DFT results

K3LiGe4 (space group Pnma) by PET-OMat-S+D3(BJ) (machine-learned potential) -> formation energy per atom -0.27 eV atom⁻¹